DFT results

formula  symmetry  case  functional  remark  result
amorphous phase of In-Ga-Zn-O with 10:1:1 cation stoichiometry  -  O atom (bonded to 4 In; 3.61 Å from the defect) at interstitial H (charge -1; as H on metal; nearest metals In at 1.8 Å, In at 1.9 Å, Ga at 3.1 Å, Ga at 3.3 Å and In at 3.3 Å)  r2SCAN meta-GGA  such values missed their lab check; a learned potential made the glass; usually not the lowest form at this charge; includes a lasting rearrangement of the glass  NQCC C_Q for ¹⁷O 1.26 MHz; EFG tensor asymmetry 0.87
product complex of the gas-phase protolysis Pt(CH3)2(cod) + HCOOH → Pt(HCOO)(CH3)(cod) + CH4  -  singlet; cod: 1,5-cyclooctadiene  r2SCAN-D4//ωB97X-D3(BJ)  not checked against measurements  ΔH_298 with respect to the isolated reactants -81.8 kJ/mol
Laves phase CsBi₂  Fd3̄m, cubic  at the r2SCAN equilibrium geometry  HSE06 hybrid DFT  without dispersion, so weakly bound layers or chains may lie too far apart  resistivity–mean free path product, constant-λ approximation 15.6 ×10⁻¹⁶ Ω m²
bare Cu(111)  -  reaction Hf(NMe2)4 → Hf(NMe2)3* + NMe2* (Hf(NMe2)4 = tetrakis(dimethylamido)hafnium) at a full inhibitor layer of ethanethiol (bound by EtSH → C2H5S* + ½ H2; 6.1 per nm²), less one molecule per cell,, 1.48 nm² cell, gas at 10 Pa  transition-state theory on rev-vdW-DF2//r2SCAN+rVV10  not checked against measurements; from a constrained structure, not a true saddle; the final products' energy is unknown; with estimated vibrations  log10 of net reaction events per site per second at 150 °C, disregarding competing reactions -31.9; log10 of net reaction events per site per second at 250 °C, disregarding competing reactions -26.9; log10 of net reaction events per site per second at 350 °C, disregarding competing reactions -23.4
free-standing HfO₂ slab (parent phase: polar orthorhombic Pca21, orientation: (001), cation layers: 4)  -  polar along c, both faces bare and identified by their as-cleaved polarity  r2SCAN+rVV10  not checked against measurements  parent-crystal ΔE vs. bulk monoclinic (P21/c) 44.8 meV per cation
Cl-transfer step from adsorbed SiCl₂ to the Mo(110) surface, SiCl₂* → SiCl* + Cl*  -  -  rev-vdW-DF2  further bonds break past the saddle  dTS(Cl-Si), breaking bond 2.40 angstrom; abs(ν_imag) at the TS, rigid slab 59 cm^-1; net Bader charge on the adsorbate in the activated complex -0.74 e; ΔE_ZPE‡ for the forward reaction -0.01 eV
wet-etch step in which aqueous Cl⁻ breaks the Mo-O bond of the MoO₃ cluster model MoO₂(OH)-OMoO₂OH  -  microsolvated by 3 extra waters, 1 mol/L etchant, metal binds the entering ligand first  LC-ωPBE-D3(BJ)/SMD//B3LYP-D4  this method missed its lab check; the change with temperature is unreliable; the metal has fewer neighbors than in many solids, so may react far more easily than its film; the metal may hold too few waters; ωB97M-V's barriers on metals are below measured ones; forms with a further bridge, which can be much lower, were left out  log10 of the per-bond transition state theory rate in s⁻¹ at 80 °C in 1 M etchant 7.6
reaction of HCl with Ga(OH)₂(H₂O)–AsH₂ (model compound for GaAs) that cleaves the Ga–As linkage in aqueous solution  -  reactants plus 3 explicit H2O, preformed etchant complex conc. 1 M, direct non-adduct route  B3LYP-D4/C-PCM  this method missed its lab check; a lower path may exist; the metal has fewer neighbors than in many solids, so may react far more easily than its film; the metal may hold too few waters; ωB97M-V's barriers on metals are below measured ones  G(top) − G(bottom) at 25 °C for the two points that set the ωB97M-V barrier 84.4 kJ/mol